r2SCAN+rVV10 predicts that the ligand transfer F* + GeCl4 → Cl* + GeFCl3, which hands Cl to a top Sn atom (originally bonded to 6 F) on SnF4 (001) (1.65 nm² cell) has a new chlorine–tin bond length in the product of 2.27 Å.